| Compound | Space group | System | Functional | Remark | Result |
|---|---|---|---|---|---|
| Al4Ni5Zr (110) surface | P4/mmm, #123 | d_slab = 8.2 Å | N12 | - | work function Φ 4.12 eV |
| Ag2CuAl4 | Imm2 | - | PET-OMat-S (machine-learned potential) | - | softest optical mode frequency at q = 0 (negative if unstable) 51.12 cm^-1 |
| In6AsSb5 (110) surface | Amm2, #38 | d_slab = 8.4 Å | vdW-DF-cx | - | electronic density of states near the Fermi level (within about 0.2 eV) 0.363 states/eV per atom |
| V2BaF6 (11-20) surface | P-31m, #162 | d_slab = 5.5 Å | HISS | not the ground state | VBM depth below vacuum 5.48 eV |
| InYSe3 | P2_1/m, #11 | - | GGA-PBEsol | - | cell volume per atom 29.3 Å^3/atom |
| Pd2ZrBaSb2 (11-20) surface | P-3m1, #164 | d_slab = 4.6 Å | WC | - | VBM depth below vacuum 3.88 eV |
| Ru3PtPd2Si3 | Pm | Zn substituting for Pt, 1 in 4 | BEEF-vdW | doubtful: it includes the strain energy of another functional's geometry | substitutional energy 0.98 eV |
| PdNbHf | P4/nmm, #129 | - | GGA-PBEsol | - | electronic density of states near the Fermi level (within about 0.2 eV) 0.716 states/eV per atom; isotropic shear modulus μ (Hill approximation) 56.41 GPa; VRH-averaged elastic modulus E 151.6 GPa; c11 222.5 GPa; c12 124.2 GPa; c13 125.0 GPa |
| scrutinyite (PbO2) | - | (010) slab, d_slab = 11.9 Å | HSE | - | VBM depth below vacuum 8.44 eV |
| PdRhAs (10-10) surface | P-62m, #189 | d_slab = 5.6 Å | r2SCAN+D3(BJ) | - | surface energy σ 1.93 J/m^2 |
| Ag2Te2S | P-1, #2 | Se_Te (next to 3 Ag and 1 Te), site fraction 1/12 | GGA-PBEsol | - | substitutional energy -0.02 eV |
| Ca2NiAgC | P4/mmm | - | r2SCAN+SOC | - | electronic density of states near the Fermi level (within about 0.4 eV) 0.357 states/eV per atom |